{"formula": "Mo2TaNb2", "sg": "I4/mmm", "xc": "PET-OMat-S (machine-learned potential)", "E_form [eV atom⁻¹]": -0.05}
{"formula": "VMgCaI6", "sg": "P312", "xc": "rev-vdW-DF2", "E_form [eV atom⁻¹]": -1.35}
{"formula": "Zn2Pb3Se2Te3", "sg": "Cm", "xc": "MACE-MPA-0 (machine-learned potential)", "E_form [eV atom⁻¹]": -0.40}
{"formula": "YScZr", "sg": "P3m1", "xc": "BEEF-vdW", "E_form [eV atom⁻¹]": 0.09}
{"formula": "Al3BN4", "sg": "P-43m", "xc": "SevenNet-0 (machine-learned potential)", "E_form [eV atom⁻¹]": -1.19}
{"formula": "BaAlSn", "sg": "P-6m2", "xc": "LDA", "E_form [eV atom⁻¹]": -0.51}
{"formula": "Sc2CF2", "sg": "P-3m1", "xc": "rVV10", "E_form [eV atom⁻¹]": -2.57}
{"formula": "Ba2SrCaSb2", "sg": "P-4m2", "xc": "optB88-vdW", "E_form [eV atom⁻¹]": -0.86}
{"formula": "In4P3Sb", "sg": "Pmm2", "xc": "PET-OMAD-S (machine-learned potential)", "E_form [eV atom⁻¹]": -0.15}
{"formula": "Pd2YbSi2", "sg": "I4/mmm", "xc": "HSE06", "E_form [eV atom⁻¹]": -0.87}
{"formula": "In2CO", "sg": "I-42d", "xc": "SCAN", "remark": "doubtful: it includes the strain energy of another functional's geometry", "E_form [eV atom⁻¹]": -0.30}
{"formula": "CdSnSeTe", "sg": "P4mm", "xc": "r²SCAN", "E_form [eV atom⁻¹]": -0.42}
{"formula": "PdZr2N", "sg": "P6_3/mmc", "xc": "PBEsol", "E_form [eV atom⁻¹]": -1.17}
{"formula": "Ag3Na3Sb2", "sg": "R-3m", "xc": "PBEsol", "E_form [eV atom⁻¹]": -0.24}
{"formula": "HgCd4Te5", "sg": "R3m", "xc": "BEEF-vdW", "E_form [eV atom⁻¹]": -0.37}
{"formula": "Ag4PdCa", "sg": "F-43m", "xc": "optB86b-vdW", "E_form [eV atom⁻¹]": -0.20}
{"formula": "GaPt2Y3", "sg": "P4/mmm", "xc": "LDA", "E_form [eV atom⁻¹]": -1.01}
{"formula": "Y2HfNbSi2", "sg": "P-4m2", "xc": "HSE06", "remark": "doubtful: it includes the strain energy of another functional's geometry", "E_form [eV atom⁻¹]": -0.73}
{"formula": "AlGa3In3Sb7", "sg": "R3m", "xc": "r²SCAN", "E_form [eV atom⁻¹]": -0.22}
{"formula": "ZrIrGe", "sg": "P-62m", "xc": "r²SCAN", "E_form [eV atom⁻¹]": -0.96}
{"formula": "MgZnSeTe", "sg": "Cc", "xc": "PET-OMat-S (machine-learned potential)", "E_form [eV atom⁻¹]": -0.81}
{"formula": "Hf3Au", "sg": "Pm-3n", "xc": "r²SCAN", "E_form [eV atom⁻¹]": -0.30}
{"formula": "PtMgO3", "sg": "R3c", "xc": "PBEsol", "E_form [eV atom⁻¹]": -1.46}
{"formula": "Sn2AuSb", "sg": "R3m", "xc": "PBEsol", "E_form [eV atom⁻¹]": -0.05}
{"formula": "CsRbSe", "sg": "F-43m", "xc": "HSE06", "E_form [eV atom⁻¹]": -1.16}
{"formula": "Rh3Ru3MoTa", "sg": "P-6m2", "xc": "r²SCAN", "E_form [eV atom⁻¹]": -0.30}
{"formula": "NbScS4", "sg": "P2/c", "xc": "r²SCAN", "E_form [eV atom⁻¹]": -1.42}
{"formula": "GaNi2Pd", "sg": "P4/mmm", "xc": "PET-OMat-S (machine-learned potential)", "E_form [eV atom⁻¹]": -0.31}
{"formula": "KAlS2", "sg": "Ama2", "xc": "PBEsol", "E_form [eV atom⁻¹]": -1.27}
{"formula": "LuSH", "sg": "P-6m2", "xc": "SCAN", "E_form [eV atom⁻¹]": -1.69}
{"formula": "YNi4Al", "sg": "Cmmm", "xc": "r²SCAN", "E_form [eV atom⁻¹]": -0.50}
{"formula": "Ga2PdRu", "sg": "Fm-3m", "xc": "SCAN+rVV10", "E_form [eV atom⁻¹]": -0.45}